DFT results

formula & system & theory & remark & result \\
\hline
the reaction RuCl4* + AlH2* → AlH2Cl* + RuCl3* on Ru(0001) & - & RPBE//rev-vdW-DF2 & further bonds break past the saddle & activation barrier from the separately adsorbed reactants 0.49 eV \\
zero-bias junction of FE ZrO$_{2}$(111) (Pca2_1) with W-terminated WN(0001) on both sides & 6 cation planes thick, NiAs-type WN strained to fit the film, abrupt single-domain model, polarization counted from cubic fluorite & r2SCAN+rVV10 & not checked against measurements & out-of-plane polarization in the film's middle as a share of the bulk's 126 % \\
(110) CuI & reaction Cu* + I* + HNMe2(g) → Cu vacancy + Cu(NMe2)(g) + HI(g) at a top Cu atom (originally bonded to 3 I), 1.52 nm² cell & r2SCAN+rVV10 & this method missed its lab check on which materials etch; includes a rearrangement of the surface; the vacancy's form may be peculiar to r2SCAN+rVV10 & overall reaction energy per atom removed 5.59 eV \\
Al in place of one Si atom 4.5 Å below the Si-terminated hexagonal MoSi2(10-11) surface & - & r2SCAN+rVV10 on rescaled rev-vdW-DF2 geometries & the same calculation in rev-vdW-DF2 missed its lab check on pure metals & substitution energy (Al taken from solid Al, Si returned to solid Si) 0.05 eV \\
reaction Ir(MeCp)(chd)* → Ir(cyclo[C(CH2)CHCHCHCH])(chd)* + H* on Ir(111) & chd: 1,3-cyclohexadiene & RPBE//rev-vdW-DF2 & the reactant is unbound in this method, so this means little & activation barrier from the adsorbed reactant 0.58 eV \\
polar o-phase (Pca21) ZrO$_{2}$ (001) film with 6 layers of metal ions and vacuum on both sides & polar axis c, 1×2 cell, with 2 × (OH⁻ added on the positive face and H⁺ added on the negative face), doped with 1 Ge for Zr per 53 Å² cell, dopants in the outermost cation layer at the polarization's positive face & one-shot HSE06 on r2SCAN+rVV10 orbitals and geometries & not checked against measurements & solution energy (taking up rutile GeO2 and giving off monoclinic ZrO2) -0.337 eV per Ge \\
the reaction TiI* → Ti* + I* on Si-terminated C49-TiSi2(021) (axes a < c < b) & - & r2SCAN+rVV10//rev-vdW-DF2 & this method puts whole depositions too far uphill & reaction energy (each species adsorbed separately) 0.49 eV \\
amorphous Si3N4 with 4.3 NH2 and 4.3 NH per nm² & reaction Mo(CO)6 → MoC6O6(NH2)* (in which the surface's Si-N bond parts, with what it took from the surface in brackets) at a full inhibitor layer of trichloro(propyl)silane (bound by Si(nPr)Cl3 + H* → SiC3H7Cl2* + HCl; 2.6 per nm²), less one molecule per cell,, 1.16 nm² cell, gas at 10 Pa & transition-state theory on ωB97M-V//r2SCAN+rVV10 & not checked against measurements; from a constrained structure, not a true saddle; its edge-sharing tetrahedra may be unusually reactive; one patch of a glass that a learned potential made; the slab has a lower form; with estimated vibrations & log10 of the rate constant of the reaction from the adsorbed state in s⁻¹ (250 °C) -9.1 \\